Simulation summary

| formula | case | method | remark | result |
|---|---|---|---|---|
| bare rutile TiO2(110) | reaction ZnEt2 → ZnEt* + Et* (dissociative adsorption), 1.15 nm² cell | transition-state theory on HSE06-D3(BJ)//r²SCAN+rVV10 | r2SCAN+rVV10 missed its lab check on barriers; sensitive to the slab's thickness | log10 of the rate constant of crossing the barrier in s⁻¹ (from the adsorbed state, 100 °C) 9.4; log10 of the rate constant of crossing the barrier in s⁻¹ (from the adsorbed state, 200 °C) 10.0; log10 of the rate constant of crossing the barrier in s⁻¹ (from the adsorbed state, 300 °C) 10.5; log10 of the rate constant of crossing the barrier in s⁻¹ (from the adsorbed state, 400 °C) 10.8 |
| clean InP (111)A substrate with the (2×2) surface structure | reaction Ga(C2H5)3(g) → Ga(C2H5)2* + C2H5* (dissociative adsorption; Ga(C2H5)2 goes to the P atom and C2H5 to the In atom) at two bonded surface atoms (bare In and bare P), 1.80 nm² cell | transition-state theory on ωB97M-V//r²SCAN+rVV10 | r2SCAN+rVV10 missed its lab check on barriers | log10 of the rate constant of crossing the barrier in s⁻¹ (from the adsorbed state, 400 °C) 10.6; log10 of the rate constant of crossing the barrier in s⁻¹ (from the adsorbed state, 550 °C) 10.9; log10 of the rate constant of crossing the barrier in s⁻¹ (from the adsorbed state, 700 °C) 11.1 |
| α-quartz SiO2(10-10) with 7.6 vicinal silanols per nm² | etch step (*O)2SiF2 + HF(g) + NH3(g) → (*O)SiF3 + *OH + NH3(g) (HF breaking the Si-O back bond, with NH3 as the proton's relay; once the site has reacted with 1 HF), 1.31 nm² cell | transition-state theory on HSE06-D3(BJ)//r²SCAN+rVV10 with a ωB97M-V cluster correction | r2SCAN+rVV10 missed its lab check on barriers; a lower path may exist; a proton is already shared or passed in the adsorbed state; the products lie above the transition state | log10 of the rate constant of crossing the barrier in s⁻¹ (from the adsorbed state, 25 °C) -4.5; log10 of the rate constant of crossing the barrier in s⁻¹ (from the adsorbed state, 250 °C) 3.1; log10 of the rate constant of crossing the barrier in s⁻¹ (from the adsorbed state, 600 °C) 7.2 |
| hydroxylated rutile SnO2(110) at terminal and bridging OH coverages of 4.7 and 4.7 per nm² | reaction O-H* + Sn(OMe)4 → O-Sn(OMe)3* + MeOH (first ligand exchange), 1.29 nm² cell | transition-state theory on ωB97M-V//r²SCAN+rVV10 | r2SCAN+rVV10 missed its lab check on barriers; a barrierless path may exist; a lower path may exist; other bonds change too; sensitive to the slab's thickness; the products lie above the transition state | log10 of the rate constant of crossing the barrier in s⁻¹ (from the adsorbed state, 100 °C) 6.3; log10 of the rate constant of crossing the barrier in s⁻¹ (from the adsorbed state, 200 °C) 7.7; log10 of the rate constant of crossing the barrier in s⁻¹ (from the adsorbed state, 300 °C) 8.6; log10 of the rate constant of crossing the barrier in s⁻¹ (from the adsorbed state, 400 °C) 9.2 |
| H-terminated Ge(110) (one H per surface Ge atom) | etch step (*Ge)(*GeH)GeBr2 → the surface without it + GeBr2(g) (GeBr2 leaving; once the site has reacted with 1 HBr), 1.36 nm² cell | transition-state theory on HSE06-D3(BJ)//r²SCAN+rVV10 | r2SCAN+rVV10 missed its lab check on barriers | log10 of the rate constant of crossing the barrier in s⁻¹ (25 °C) -4.9; log10 of the rate constant of crossing the barrier in s⁻¹ (250 °C) 3.3; log10 of the rate constant of crossing the barrier in s⁻¹ (600 °C) 7.7 |
| Si(100)-(2×1):H (one H per dimer atom) | reaction Si-H* + MgCp2 → Si-C5H5* + MgH(C5H5) (ligand's swap with surface hydrogen), 1.18 nm² cell | transition-state theory on rev-vdW-DF2//r²SCAN+rVV10 | not checked against measurements | log10 of the rate constant of crossing the barrier in s⁻¹ (from the adsorbed state, 100 °C) -6.0; log10 of the rate constant of crossing the barrier in s⁻¹ (from the adsorbed state, 200 °C) -2.0; log10 of the rate constant of crossing the barrier in s⁻¹ (from the adsorbed state, 300 °C) 0.6; log10 of the rate constant of crossing the barrier in s⁻¹ (from the adsorbed state, 400 °C) 2.4 |
| AlN(10-10) slab, otherwise clean | reaction GaCl2* → GaCl* + Cl* (decomposition of an adsorbed fragment; the group's Cl moves to a surface Al atom that is three or more bonds from its site, and its Ga atom bonds to a surface N atom that is two bonds from its site) at two bonded surface atoms (Al-H and N-GaCl2), 1.23 nm² cell | transition-state theory on RPBE//r²SCAN+rVV10 | r2SCAN+rVV10 missed its lab check on barriers; the surface rearranged as it relaxed | log10 of the rate constant of crossing the barrier in s⁻¹ (from the start of the path, 1100 °C) 12.3; log10 of the rate constant of crossing the barrier in s⁻¹ (from the start of the path, 1350 °C) 12.3; log10 of the rate constant of crossing the barrier in s⁻¹ (from the start of the path, 1600 °C) 12.4 |
| otherwise uncovered (110) surface of GaSb | reaction C2H5* + H* → C2H6(g) (recombinative desorption) at two top atoms that face each other across a trough (Ga-C2H5 and Sb-H), 1.58 nm² cell | transition-state theory on RPBE//r²SCAN+rVV10 | r2SCAN+rVV10 missed its lab check on barriers | log10 of the rate constant of crossing the barrier in s⁻¹ (400 °C) 5.1; log10 of the rate constant of crossing the barrier in s⁻¹ (550 °C) 6.5; log10 of the rate constant of crossing the barrier in s⁻¹ (700 °C) 7.4 |
| β-Si3N4(0001) (NH2: 6.0/nm², NH: 6.0/nm²) | reaction N-H* + N-Zr(C5H5)(NMe2)2* → (N)2Zr(C5H5)(NMe2)* + HNMe2 (later ligand exchange; following N-H* + ZrCp(NMe2)3 → N-Zr(C5H5)(NMe2)2* + HNMe2; the grafted Zr is bonded to one NH of the surface), 1.50 nm² cell | transition-state theory on r²SCAN+rVV10 | this method missed its lab check on barriers; may be largely strain | log10 of the rate constant of crossing the barrier in s⁻¹ (100 °C) 3.5; log10 of the rate constant of crossing the barrier in s⁻¹ (200 °C) 5.4; log10 of the rate constant of crossing the barrier in s⁻¹ (300 °C) 6.6; log10 of the rate constant of crossing the barrier in s⁻¹ (400 °C) 7.5 |
| amorphous Si2N2O terminated with 1.7 NH2, 3.4 OH and 3.4 NH groups per nm² | etch step (*NH)(*O)SiF2 + HF(g) + NH3(g) → (*NH)SiF3 + *OH + NH3(g) (HF breaking the Si-O back bond, with NH3 as the proton's relay; once the site has reacted with 1 HF), at the Si that starts bonded to F at 1.58, F at 1.60, O at 1.62 and N at 1.68 Å, whose 1.62 Å bond breaks, 1.18 nm² cell | transition-state theory on rev-vdW-DF2//r²SCAN+rVV10 | r2SCAN+rVV10 missed its lab check on barriers; a higher saddle may lie on the way; a proton is already shared or passed in the adsorbed state; its edge-sharing tetrahedra may be unusually reactive; one patch of a glass that a learned potential made; one site of one small amorphous model; the surface is metastable, as it has a lower form | log10 of the rate constant of crossing the barrier in s⁻¹ (from the adsorbed state, 25 °C) -18.2; log10 of the rate constant of crossing the barrier in s⁻¹ (from the adsorbed state, 250 °C) -5.6; log10 of the rate constant of crossing the barrier in s⁻¹ (from the adsorbed state, 600 °C) 1.1 |
| O-terminated TiN(111) (O in all next-layer N positions) with H on one O in three | reaction O-H* + WF6 → O-WF5* + HF (first ligand exchange), 0.93 nm² cell | transition-state theory on RPBE//r²SCAN+rVV10 | r2SCAN+rVV10 missed its lab check on barriers | log10 of the rate constant of crossing the barrier in s⁻¹ (from the adsorbed state, 300 °C) 0.5; log10 of the rate constant of crossing the barrier in s⁻¹ (from the adsorbed state, 400 °C) 2.2 |
| clean NiO(100) slab | etch step *OH + *OH → *O + H2O(g) (H2O forming from OH and a neighbouring OH; once the site has reacted with 2 HBr), 1.38 nm² cell | transition-state theory on rev-vdW-DF2//r²SCAN+rVV10 | not checked against measurements; no Hubbard U; the initial surface may have a lower form | log10 of the rate constant of crossing the barrier in s⁻¹ (25 °C) -0.5; log10 of the rate constant of crossing the barrier in s⁻¹ (250 °C) 5.4; log10 of the rate constant of crossing the barrier in s⁻¹ (600 °C) 8.5 |
| bare W(110) | reaction ZnEt* → Zn* + Et* (further dissociation; following ZnEt2 → ZnEt* + Et*; the grafted Zn is bonded to three W of the surface), 1.13 nm² cell | transition-state theory on r²SCAN+rVV10 | not checked against measurements; the saddle may be that of another motion | log10 of the rate constant of crossing the barrier in s⁻¹ (100 °C) 8.7; log10 of the rate constant of crossing the barrier in s⁻¹ (200 °C) 9.3; log10 of the rate constant of crossing the barrier in s⁻¹ (300 °C) 9.8; log10 of the rate constant of crossing the barrier in s⁻¹ (400 °C) 10.1 |
| otherwise H-covered cubic SiC(001)-2×1 (3C polytype) | reaction H(g) + NH2* → NH* + H2(g) (abstraction by a radical) at a surface Si atom, a neighbouring Si bears H, 1.52 nm² cell | transition-state theory on rev-vdW-DF2//r²SCAN+rVV10 | r2SCAN+rVV10 missed its lab check on barriers; an electron probably moves on adsorption; the surface has already gained unpaired spins | log10 of the rate constant of crossing the barrier in s⁻¹ (from the adsorbed state, 1100 °C) 11.3; log10 of the rate constant of crossing the barrier in s⁻¹ (from the adsorbed state, 1350 °C) 11.8; log10 of the rate constant of crossing the barrier in s⁻¹ (from the adsorbed state, 1600 °C) 12.1 |
| otherwise clean pseudomorphic Si0.5Ge0.5(001)-2×1 on Si (−2.0% in-plane strain) | reaction GeH2* → GeH* + H* (decomposition of an adsorbed fragment; the group's H moves to a surface Si atom that is two bonds from its site) bridging the two atoms of one dimer (Si and Si), 2.36 nm² cell | transition-state theory on HSE06-D3(BJ)//r²SCAN+rVV10 | r2SCAN+rVV10 missed its lab check on barriers; one random arrangement of the alloy; the path was followed in a higher electronic state | log10 of the rate constant of crossing the barrier in s⁻¹ (400 °C) 6.8 |
| clean InN(0001)-2×2 with In adatoms | reaction N2H4(g) → NH2* + NH2* (dissociative adsorption; NH2 goes to the In rest atom and NH2 to the In adatom) at an adatom and the nearest rest atom (bare In and bare In), 1.30 nm² cell | transition-state theory on RPBE//r²SCAN+rVV10 | r2SCAN+rVV10 missed its lab check on barriers; a structure isn't fully relaxed | log10 of the rate constant of crossing the barrier in s⁻¹ (from the adsorbed state, 400 °C) 6.8; log10 of the rate constant of crossing the barrier in s⁻¹ (from the adsorbed state, 550 °C) 8.1; log10 of the rate constant of crossing the barrier in s⁻¹ (from the adsorbed state, 700 °C) 9.0 |